| formula | symmetry | system | functional | remark | result |
|---|---|---|---|---|---|
| single Mo adatom at a densely packed step edge of Cu(100) | - | - | transition-state theory on r2SCAN+rVV10 | this method missed its lab check on barriers; the adatom is metastable, as it's lower once it enters or rearranges the surface | hop-over (roll-over) step-descent rate per path at 25 °C 0.069 s⁻¹; hop-over (roll-over) step-descent rate per path at 100 °C 39 s⁻¹; hop-over (roll-over) step-descent rate per path at 250 °C 53000 s⁻¹; hop-over (roll-over) step-descent rate per path at 400 °C 2.9e+06 s⁻¹ |
| Pd₂In₃ | P-3m1 | - | r2SCAN with spin–orbit coupling + Boltzmann transport | the same calculation in r2SCAN missed its lab check | ρ_ph along the a axis at 373 K 9.94 μΩ cm; ρ_ph along the c axis at 373 K 15.3 μΩ cm; direction-averaged phonon-limited resistivity at 373 K 11.3 μΩ cm |
| amorphous InGaZnO4 (cooled at 270 K/ps) | - | 24 In atoms, defect-free, quenched sample 6 | HSE06 on r2SCAN geometries | such values missed their lab check, which had only other elements; a learned potential made the glass | mean absolute ¹¹⁵In quadrupolar coupling constant C_Q over all sites 239 MHz; average absolute ¹¹⁵In NQCC (C_Q) across the 10 sites bonded to 5 O atoms 277 MHz; average absolute ¹¹⁵In NQCC (C_Q) across the 13 sites bonded to 6 O atoms 211 MHz |
| non-crystalline SiO₂ carrying 4.1 Si-CH₃ terminations per nm² of surface | - | N atom (in a molecule with no bond to the surface; bonded to N and C) of intact adsorbed benzotriazole, coverage 0.69 × 10¹⁴ cm⁻² | HSE06 ΔSCF on r2SCAN+rVV10 geometries | its lab check passed, but had no case like this; one small patch, and a learned potential made the glass | N 1s binding energy (referenced to the vacuum level of the adsorbate-free surface, calibrated to one measured line) 404.04 eV |
| monoclinic hafnium(IV) oxide | - | interstitial N, spin-polarized, total moment 0 μB at charge state +1 and 1 μB at charge state 0, not the lowest-energy structure but a metastable one at charge state +1 | HSE06 + one-dimensional multiphonon theory | a lower electronic state was found; one vibration describes it poorly; from an extrapolated curve; other routes probably dominate; such values missed their lab check badly, and real capture can be far faster | direct multiphonon-emission cross section for conduction-band electron capture at 300 K, q = +1 1.3e-18 cm²; direct multiphonon-emission cross section for conduction-band electron capture at 150 K, q = +1 2.4e-20 cm²; direct multiphonon-emission cross section for conduction-band electron capture at 450 K, q = +1 8.5e-18 cm²; electron capture coefficient C_n at 300 K by direct multiphonon capture, initial charge state +1 1.2e-11 cm³/s; E_σ for electron capture near 300 K, initial charge state q = +1 0.14 eV |
| C2/m β-Ga₂O₃ with 8.33% Ge-for-Ga substitution (3.2×10²¹ dopants per cm³) | - | ordered array of neutral impurities, 4 nearest-neighbor O, pure host's r2SCAN lattice, local symmetry C_s, spin-orbit coupling neglected | TASK on r2SCAN geometries | not checked against measurements; another form is close in energy, and other methods may prefer it | VBM shift upon doping, with host-core alignment -0.092 eV; band-unfolding weight of the VBM state 96 %; percentage contribution of germanium to the valence band maximum (VBM) 0.2 %; energy shift of the bottom of the conduction band on doping, with the cores of the host atoms lined up -0.493 eV; band-unfolding weight of the CBM state 91 %; Ge character of the CBM 13 % |
| decomposition of adsorbed CCHCCHCHCHCO to adsorbed CHCHCHCCHC and adsorbed CO on the Rh(111) surface | - | - | harmonic transition-state theory on optB88-vdW//rev-vdW-DF2 | the same calculation in rev-vdW-DF2 missed its lab check on barriers | log10 of the forward rate constant in s⁻¹ at 200 °C 6.6; log10 of the forward rate constant in s⁻¹ at 300 °C 7.8; log10 of the forward rate constant in s⁻¹ at 400 °C 8.8; lg(k_rev/s⁻¹) at 300 °C, site-normalised, unit coverages 2.4 |
| the reaction CH2CCHCH* → CHCHCCH* + H* on Ru(10-15) | - | - | harmonic transition-state theory on r2SCAN+rVV10//rev-vdW-DF2 | the same calculation in rev-vdW-DF2 missed its lab check on barriers | log10 of the forward rate constant in s⁻¹ at 200 °C 8.6; log10 of the forward rate constant in s⁻¹ at 300 °C 9.4; log10 of the forward rate constant in s⁻¹ at 400 °C 10.0; lg(k_rev/s⁻¹) at 300 °C, site-normalised, unit coverages 4.9 |
| bilayer-stepped 4H-SiC(000-1):H surface | - | reaction SiH2(g) + H* → SiH3* (insertion in a surface bond) at a surface Si atom at a step's edge, slab model with a 2.62 nm² lateral cell | RPBE//r2SCAN+rVV10 | not checked against measurements; a structure isn't fully relaxed | apparent barrier referenced to separated reactants -0.40 eV |
| amorphous indium gallium zinc oxide with an atomic ratio of In:Ga:Zn = 5:1:3 | - | O atom (neighbours Zn at 1.95 Å (which has 4 O), Zn at 1.96 Å (4 O), Zn at 2.04 Å (5 O), In at 2.32 Å (5 O); 3.3 Å from the defect) at an O vacancy (charge +1; the missing O was bonded to 2 In, 1 Ga and 1 Zn; nearest metals In at 2.1 Å, Zn at 2.3 Å, In at 2.6 Å, In at 3.2 Å and Ga at 3.2 Å) | r²SCAN | a learned potential made the glass; it may ionize in a larger cell; this form is never the stable one in HSE06 | s contribution to the local spin moment in the PAW sphere 0.008 electrons; α minus β p-electron population in the atom's PAW sphere 0.066 electrons |
| Pd₂Al₃ | P-3m1 | vacancy-mediated Pd self-diffusion jump, migration path of 4.3 Å, initial-to-final site vector (0.33, 0.67, 0.69) in crystal coordinates | GGA-PBEsol | not checked against measurements; the jump passes through an intermediate minimum | migration barrier 2.05 eV |
| In-Zn-O in the amorphous phase (In:Zn at. ratio 1:1) | - | O atom (bonded to 4 In; 2.92 Å from the defect) at interstitial H (charge -1; as H on metal; nearest metals Zn at 1.7 Å, In at 1.8 Å, Zn at 2.5 Å, In at 2.8 Å and Zn at 3.3 Å) | HSE06 on r2SCAN geometries | such values missed their lab check; a learned potential made the glass; usually not the lowest form at this charge | ¹⁷O QCC (C_Q) 2.20 MHz |
| ion-pair dissociation channel e⁻ + C₂F₄ → CF₂⁻ + CF₂⁺ + e⁻ (gas phase) | - | parent molecule: tetrafluoroethylene | PBE0-D3(BJ)//ωB97X-D3(BJ) | not checked against measurements | thermochemical onset at 0 K 14.09 eV |
| amorphous indium gallium zinc oxide with an atomic ratio of In:Ga:Zn = 4:2:3 | - | Zn atom (bonded to 4 O; 3.99 Å from the defect) at interstitial H (charge +1; as a hydroxyl; nearest metals Ga at 2.4 Å, In at 2.7 Å, Ga at 2.8 Å, In at 2.8 Å and In at 2.8 Å) | LAK on r2SCAN geometries | such values missed their lab check; a learned potential made the glass | C_Q (e²qQ/h) of ⁶⁷Zn -29.6 MHz |
| amorphous In-Ga-Zn oxide (In:Ga:Zn = 1:4:1) | - | Ga atom (bonded to 5 O; 3.45 Å from the defect) at interstitial H (charge -1; as a hydroxyl; nearest metals Ga at 2.4 Å, Ga at 2.5 Å, Ga at 2.9 Å, In at 3.1 Å and Ga at 3.3 Å) | r²SCAN | such values missed their lab check; a learned potential made the glass; metals trap two of the electrons, and in HSE06 such forms are almost never as stable as charge +1 | ⁷¹Ga C_Q -19.7 MHz; asymmetry parameter η of the electric field gradient tensor 0.29 |
| two-atom system of uncharged Ru and Sn in free space | - | lowest-lying state found, taken as positive with the positive pole at Sn | scalar-relativistic r2SCAN | - | electric dipole moment at an internuclear distance of 1.4 Å 0.07 D; electric dipole moment at an internuclear distance of 1.5 Å 0.11 D; electric dipole moment at an internuclear distance of 1.6 Å 0.09 D; electric dipole moment at an internuclear distance of 1.8 Å -0.39 D; electric dipole moment at an internuclear distance of 2 Å -0.83 D; electric dipole moment at an internuclear distance of 2.2 Å -0.93 D |